Simulation summary

## clean C54 TiSi2(001) surface, surface Ti atom (bonded to 8 Si, and to I of the adsorbate; level with the adsorbate-free surface's top heavy atom; one of 2 alike) beside intact adsorbed SiH2I2, areal coverage of 0.64 per square nanometer
r2SCAN on r2SCAN+rVV10 geometries results
remark: the thin slab distorts; the surface is metastable, as it has a lower form; at best metastable, as a reacted form is lower
ground-state Bader charge of Ti: 1.23 e
Q_Bader of Ti (final state, incl. core-hole charge): 0.83 e

## bare TiN(100), surface Ti atom (bonded to 5 N, and to N of the adsorbate; 0.1 Å below the adsorbate-free surface's top heavy atom; one of 2 alike) beside the adsorbed product of the step Hf(NMe2)4 → Hf(NMe2)3* + NMe2*, coverage 0.86 per nm²
r2SCAN on r2SCAN+rVV10 geometries results
remark: the program warned about the relaxation's electronic state; the product may have lower forms
ground-state Bader charge of Ti: 1.79 e
Q_Bader of Ti (final state, incl. core-hole charge): 1.42 e

## bare anatase TiO2(101), surface Ti atom (bonded to 5 O, and to N of the adsorbate; 0.5 Å below the adsorbate-free surface's top heavy atom) beside the adsorbed product of the step Hf(NMe2)4 → Hf(NMe2)3* + NMe2*, coverage 0.86 per nm²
r2SCAN on r2SCAN+rVV10 geometries results
remark: the product may have lower forms; less sure, as electrons probably drifted into a level that the hole pulls down
Q_Bader of Ti (final state, incl. core-hole charge): 2.02 e